Simulation summary

Ni3PSn2Cl (R3m), +2% uniaxial strain along [11-20] / GGA-PBE / mean transverse strain -0.554 %
VMoS4 (P-6m2), +1% uniaxial strain along [1-100] / PBE+D3(BJ) / mean transverse strain -0.179 %
ordered Ta0.625Nb0.375C (R3m), -0.75% uniaxial strain along [0001] / GGA-PBE / mean transverse strain 0.205 %
Ti2Zr2HfN5 (R-3m), -1% uniaxial strain along [0001] / GGA-PBEsol / mean transverse strain 0.302 %
Ta5N6 (P63/mcm), +0.5% uniaxial strain along [11-20] / GGA-PBE / mean transverse strain -0.125 %
WZ AlAs, -3.6% uniaxial strain along [11-20] / GGA-PBEsol / mean transverse strain 0.883 %
CoIr2Ru3 (P-3m1), -0.75% uniaxial strain along [0001] / GGA-PBEsol / mean transverse strain 0.135 %
ordered W0.5Mo0.5Ru3 (P-6m2), -2% uniaxial strain along [0001] / GGA-PBE / mean transverse strain 0.556 %
Cu3Li3PAs (P3m1), +1% uniaxial strain along [1-100] / GGA-PBEsol / mean transverse strain -0.364 %
trigonal Te (P3121), -1.5% uniaxial strain along [11-20] / PBE+D3(BJ) / mean transverse strain 0.415 %
ilmenite-type SnCaO3, -0.5% uniaxial strain along [0001] / GGA-PBEsol / mean transverse strain 0.110 %
SnTiPbBaO6 (P42/mmc), -0.8% uniaxial strain along [001] / GGA-PBE / mean transverse strain 0.225 %
Co2MoVP4 (P-6m2), -1.5% uniaxial strain along [0001] / LDA / mean transverse strain 0.526 %
MnNaSb (P4/nmm), +2% uniaxial strain along [110] / GGA-PBEsol / mean transverse strain -0.481 %
wurtzite Si0.5Ge0.5 (P63mc), -2% uniaxial strain along [1-100] / GGA-PBE / mean transverse strain 0.353 %
Pt5La (P6/mmm), +0.8% uniaxial strain along [1-100] / r²SCAN / mean transverse strain -0.248 %
Sc6GaC2Bi (P4/mmm), +3% uniaxial strain along [001] / GGA-PBEsol / mean transverse strain -0.404 %
α-Si3N4 (P31c), -2.4% uniaxial strain along [11-20] / GGA-PBE / mean transverse strain 0.589 %
GaInSc2O6 (P-3m1), -1.5% uniaxial strain along [11-20] / GGA-PBE / mean transverse strain 0.674 %
Fe2VTi (P4/mmm), +3.6% uniaxial strain along [001] / GGA-PBEsol / mean transverse strain -1.152 %
Cu2ZnSnS4 (I-4), -0.75% uniaxial strain along [001] / GGA-PBEsol / mean transverse strain 0.296 %
Cd2MgSeTe2 (P3m1), -0.8% uniaxial strain along [1-100] / GGA-PBEsol / mean transverse strain 0.285 %
Li3N (P6/mmm), -0.5% uniaxial strain along [0001] / GGA-PBEsol / mean transverse strain 0.022 %
GeScSbSe4 (I-4m2), -1.2% uniaxial strain along [001] / GGA-PBEsol / mean transverse strain 0.079 %